DFT results

Q: What does MACE-MPA-0 (machine-learned potential) give for the (100) surface of Al3PAs2 (C2) (17.8 Å film)?
A: The surface energy is 0.7 J/m².

Task: estimate the DFT-LDA result for a Sc_Al× center in orthorhombic MgScAlO4 (Imma) (28-atom cell, μi = μi(pure element)) (remark: doubtful: it includes the strain energy of another functional's geometry).
Answer: defect formation energy -1.4 eV

Task: estimate the CAM-B3LYP result for a He_i× center in trigonal KAgRuCl6 (P312) (periodic cell with 27 atoms) (remark: doubtful: the cells may be in different spin or electronic states, so their differences needn't come from the stated change).
Answer: theoretical widest gap near the Fermi level 4.229 eV

Q: What does DFT-LDA give for the (001) surface of IrNi (I41/amd) (9.3 Å film)?
A: The work function is 5.2 eV.

Task: estimate the r2SCAN meta-GGA result for a neutral Pt vacancy in RhPt2Zn (Cmmm) (32-atom cell, from the pure elements).
Answer: defect formation energy 1.9 eV

Task: estimate the r2SCAN meta-GGA result for Ta substituting for As in Ag3AsO4 (P-43n) (1 in 4).
Answer: lattice constant a 6.165 Å, mean distance from the doped site to its 4 nearest neighbours 1.863 Å and change in volume per atom 1.232 %

Q: What does WC give for rhombohedral CoPt2Pd (R-3m)?
A: The net moment is 0.7 μB per atom.

Q: What does r2SCAN meta-GGA give for a (010)-oriented surface of orthorhombic MgVO3 (Cmcm) (thickness t = 15.2 Å)?
A: The ionization potential is 5.2 eV.

Task: estimate the HSE06 hybrid DFT result for a (10-10)-oriented surface of hexagonal BaGa5 (P6/mmm) (thickness t = 7.9 Å) (remark: doubtful: it includes the strain energy of another functional's geometry).
Answer: surface energy 0.5 J/m²

Task: estimate the DFT (PBEsol) result for MoRuAl (I4mm).
Answer: energy of formation -0.4 eV per atom

Task: estimate the DFT (PBEsol) result for a (010)-oriented surface of orthorhombic WMo2Ge6 (Immm) (thickness t = 8.2 Å).
Answer: surface energy 1.7 J/m²

Task: estimate the HSE06 hybrid DFT result for triclinic ordered Zr3NiSi2.5Ge0.5 (P1) (distant dopant pair).
Answer: density of states within about 0.4 eV of the Fermi level 0.353 states/eV per atom

Q: What does DFT (PBEsol) give for a (11-20) film of HfTe (roughly 7 angstroms thick)?
A: The electron affinity is 3.7 eV.

Task: estimate the PBE0 result for monoclinic ordered ZrPtSn0.25Ge0.25Si0.5 (Pm).
Answer: bulk modulus 163 GPa

Task: estimate the vdW-DF3-opt2 result for orthorhombic LaYCu4Si4 (Cmmm).
Answer: volume 16 Å³ per atom

Q: What does r2SCAN meta-GGA give for an As_S center (site 4 of 6) in trigonal ordered SnS1.5Se0.5 (P3m1) (site fraction 1/18) (remark: doubtful: it includes the strain energy of another functional's geometry)?
A: The substitution energy is 2.1 eV.

Task: estimate the PET-MAD-S 1.6 (machine-learned potential) result for hexagonal Mg3Ir2CuIn3 (P-62m) (remark: without LO-TO splitting).
Answer: top optical phonon 261 cm⁻¹

Q: What does r2SCAN meta-GGA give for Ag substituting for Rh in Ti2Rh (I4/mmm) (1 in 9)?
A: The lattice constant a is 3.061 Å, the lattice constant c is 9.859 Å, the mean distance from the doped site to its 8 nearest neighbours is 2.723 Å and the change in volume per atom is 1.247 %.

Q: What does DFT (PBEsol) give for Al substituting for In in Sr2Au4InSn3 (P-4m2) (1 in 4)?
A: The density of states within about 0.4 eV of the Fermi level is 0.391 states/eV per atom.

Q: What does HSE06 hybrid DFT give for lithium niobite (LiNbO2)?
A: The theoretical widest gap near the Fermi level is 2.422 eV and the theoretical gap between filled and empty levels is 2.422 eV.

Q: What does HSE06 hybrid DFT give for the (100) surface of SrAuBi2 (P4/nmm) (9.5 Å film) (remark: doubtful: it includes the strain energy of another functional's geometry)?
A: The surface energy is 0.4 J/m².

Task: estimate the HSE06 hybrid DFT result for a neutral Pd-on-Al antisite (13-fold site) in LaRuPd2Al4 (R-3m) (32-atom cell).
Answer: density of states within about 0.4 eV of the Fermi level 0.306 states/eV per atom

Q: What does PET-OMAD-S (machine-learned potential) give for orthorhombic Sc2Ag2Al (Cmmm)?
A: The energy of formation is -0.3 eV per atom.

Q: What does r2SCAN meta-GGA give for a H_i× center in rhombohedral ordered In0.25Ga0.75As0.25Sb0.75 (R3m) (32-atom cell, μi = μi(pure element))?
A: The defect formation energy is 1.2 eV.

Q: What does PBEsol+SOC give for the (110) surface of Fe4Al3Si (P4/mmm) (4.0 Å film)?
A: The work function is 4.5 eV.

Task: estimate the HSE06 hybrid DFT result for a Cu_Ag center in monoclinic YAgS2 (P2/m) (site fraction 1/8) (remark: doubtful: it includes the strain energy of another functional's geometry).
Answer: substitution energy 0.0 eV

Q: What does r2SCAN meta-GGA give for a (010)-oriented surface of monoclinic Sr2ZnAl3 (Cm) (thickness t = 9.4 Å)?
A: The work function is 3.4 eV.

Q: What does HSE06 hybrid DFT give for a (11-20)-oriented surface of hexagonal Mg4IrPtAl2 (P-6m2) (thickness t = 8.6 Å)?
A: The theoretical band gap is 0.0 eV.

Q: What does SevenNet-l3i5 (machine-learned potential) give for hexagonal ordered Ta0.75Nb0.25Zn3 (P-6m2)?
A: The volume is 16 Å³ per atom.

Task: estimate the mBEEF result for a (100)-oriented surface of orthorhombic BaMgY2O5 (Immm) (thickness t = 3.8 Å).
Answer: ionization potential 4.6 eV

Task: estimate the DFT (PBEsol) result for a (100)-oriented surface of tetragonal ZrAg2 (I4/mmm) (thickness t = 8.8 Å).
Answer: theoretical band gap 0.0 eV

Q: What does HISS give for monoclinic Ta16AgAu (C2/m)?
A: The theoretical band gap is 0.0 eV.